Q: What does transition-state theory on RPBE//r2SCAN+rVV10 give for the ligand transfer F* + Zn(CH3)2 → CH3* + ZnF(CH3), which hands CH3 to a top Si atom (originally bonded to 3 O and 1 F) on amorphous SiO2 film surface carrying 4.1 fluorine atoms per nm² (periodic surface cell, 1.45 nm² in area) (remark: r2SCAN+rVV10 missed its lab check on barriers; one patch of a glass that a learned potential made; the surface is metastable, as it has a lower form)?
A: The log10 of the rate per empty site in s⁻¹ for gas-phase reactant at 1 Torr crossing the barrier at 150 °C is -20.5, the log10 of the rate per empty site in s⁻¹ for gas-phase reactant at 1 Torr crossing the barrier at 250 °C is -16.3 and the log10 of the rate per empty site in s⁻¹ for gas-phase reactant at 1 Torr crossing the barrier at 350 °C is -13.4.

Q: What does transition-state theory on HSE06-D3(BJ)//r2SCAN+rVV10 with a ωB97M-V cluster correction give for the etch step F2(g) → F (on the site's neighbour Si) + F (on the site's own Si), with the surface's Si-Si parted (the first reaction of F2 near the Si-Si back bond of (*Si)(*SiF)2SiF) on slab of Si(110) whose top-layer atoms are each capped with one F (simulation box with 1.25 nm² in-plane area) (remark: r2SCAN+rVV10 missed its lab check on barriers; another bond may react more easily)?
A: The log10 reaction rate (s⁻¹ per free site, from gas, 1 Torr, 25 °C) is -2.3, the log10 reaction rate (s⁻¹ per free site, from gas, 1 Torr, 250 °C) is 0.2 and the log10 reaction rate (s⁻¹ per free site, from gas, 1 Torr, 600 °C) is 1.7.

Task: estimate the transition-state theory on rev-vdW-DF2//r2SCAN+rVV10 result for the etch step (*Ge)Ge(OH)3 + HF(g) → *GeH + GeF(OH)3(g) (HF breaking the last Ge-Ge back bond; once the site has reacted with 2 H2O) on H/Ge(100)-(2×1) with H-Ge-Ge-H dimers (simulation box with 1.28 nm² in-plane area) (remark: r2SCAN+rVV10 missed its lab check on barriers).
Answer: log10 reaction rate (s⁻¹ per free site, from gas, 1 Torr, 25 °C) -17.4, log10 reaction rate (s⁻¹ per free site, from gas, 1 Torr, 250 °C) -8.9, log10 reaction rate (s⁻¹ per free site, from gas, 1 Torr, 600 °C) -4.2, log10 k (k in s⁻¹, reaction from the adsorbed state, 25 °C) -15.7, log10 k (k in s⁻¹, reaction from the adsorbed state, 250 °C) -3.4 and log10 k (k in s⁻¹, reaction from the adsorbed state, 600 °C) 3.1